According to r2SCAN+rVV10, the etch step (*Ge)(*GeH)2GeH + H2O(g) + NH3(g) → (*Ge)(*GeH)2Ge(OH) + H2(g) + NH3(g) (H2O replacing H, with NH3 as the proton's relay) on Ge(110), with one H on each top Ge atom (1.36 nm² cell) has a Ge-O distance at the transition state (a bond that the reaction forms) of 1.89 Å, a N-H distance at the transition state (a bond that the reaction forms) of 1.03 Å, a H-H distance at the transition state (a bond that the reaction forms) of 1.10 Å, an oxygen–hydrogen separation in the transition state for the bond that breaks of 1.85 Å, a nitrogen–hydrogen separation in the transition state for the bond that breaks of 1.21 Å and a germanium–hydrogen separation in the transition state for the bond that breaks of 1.79 Å.
According to r2SCAN+rVV10, the etch step (*Ge)2(*SiH)GeH + H2O(g) → (*Ge)2GeH(OH) + *SiH2 (H2O breaking the Ge-Si dimer bond) on Si0.5Ge0.5(100) (2×1) reconstruction with one H on each atom of the dimers (surface area of 1.22 nm² per cell) (remark: one random arrangement of the alloy) has an interatomic Ge-O distance in the activated complex (bond made by the reaction) of 2.17 Å, an interatomic Si-H distance in the activated complex (bond made by the reaction) of 2.30 Å, an interatomic O-H distance in the activated complex (bond cleaved by the reaction) of 1.00 Å, an interatomic Ge-Si distance in the activated complex (bond cleaved by the reaction) of 3.25 Å and a lower limit of the imaginary vibrational frequency at the transition state of 182 cm^-1.
At the r2SCAN+rVV10 level, the etch step (*N)2GeF2 + H2O(g) → (*N)GeF2(OH) + *NH (H2O breaking the Ge-N back bond; once the site has reacted with 1 HF; Ge in place of the reacting Si atom; the site also has a dative bond to *NH2) on β-Si3N4(0001) with NH2 and NH coverages of 6.0 and 6.0 nm⁻² (simulation cell of 1.50 nm²) shows a Ge-O distance at the transition state (a bond that the reaction forms) of 1.94 Å, a N-H distance at the transition state (a bond that the reaction forms) of 1.38 Å, an oxygen–hydrogen separation in the transition state for the bond that breaks of 1.19 Å, a germanium–nitrogen separation in the transition state for the bond that breaks of 2.32 Å and a lower limit of the transition-state imaginary vibrational frequency of 1097 cm^-1.
At the r2SCAN+rVV10 level, the etch step (*Si)GeH2(OH) + H2O(g) → *SiH + GeH2(OH)2(g) (H2O breaking the last Ge-Si back bond) on H-terminated Si(111) (one H per surface Si atom) (simulation cell of 1.15 nm²) (remark: the reference surface relaxed to a lower form) shows a Ge-O distance at the transition state (a bond that the reaction forms) of 1.99 Å, a Si-H distance at the transition state (a bond that the reaction forms) of 2.13 Å, an oxygen–hydrogen separation in the transition state for the bond that breaks of 1.05 Å and a germanium–silicon separation in the transition state for the bond that breaks of 3.11 Å.